{"formula": "Hf3SnS5Se3", "sg": "P3m1", "xc": "PET-OMAD-S+D3(BJ) (machine-learned potential)", "polycrystalline shear modulus in the Voigt-Reuss-Hill approximation [GPa]": 29.87, "Hill Young's modulus EH [GPa]": 73.47, "stiffness matrix element C11 [GPa]": 131.6, "stiffness matrix element C12 [GPa]": 28.89, "stiffness matrix element C13 [GPa]": 16.37, "stiffness matrix element C33 [GPa]": 57.36}
{"formula": "CoPtCu6", "sg": "P-6m2", "xc": "DFT (LDA)", "net magnetic moment μ [μ_B/atom]": 0.2}